DFT results

Formula, Space group, Functional, Calculated E_gap [eV]
Cs3ReF8, "P63mc, hexagonal", HSE06, 3.69
NpO2Cl2, "Pnma, orthorhombic", r2SCAN, 1.04
Li2FeSnO4, "C2/c, monoclinic", HSE06, 2.11
CaPdAl6, "P4/mmm, tetragonal", r2SCAN, 0.00
Ra2AsI, "R-3m, rhombohedral", HSE06, 1.86
PbInTiBr6, "P1, triclinic", r2SCAN+U+rVV10, 1.43
C4H7K3O12P2, "P-1, triclinic", r2SCAN+rVV10, 5.50
Ag2AuPS4, Fmm2, HSE06, 2.12
Li2PuMo2O10, "P-1, triclinic", HSE06, 3.44
Ca2Pt3O8, "R-3m, rhombohedral", GW (G₀W₀@r2SCAN), 3.07
SrPdCr2O8, "P-3, trigonal", HSE06, 2.49
KAg2CrCl6, "R3, rhombohedral", HSE06, 2.96